First-principles data

Task: estimate the PBE result for LaNi2Sn2 (P4/nmm, No. 129).
Answer: net magnetization 0.00 μB per atom

Task: estimate the PBEsol result for Fe3AlH (Pm-3m, No. 221) (ferromagnetic (111) planes stacked antiferromagnetically).
Answer: electronic density of states near the Fermi level (within about 0.4 eV) 1.015 states/eV per atom, largest single-site spin moment (m_max) 1.543 μ_B and ΔE relative to the FM-initialized calculation 103.9 meV per Fe atom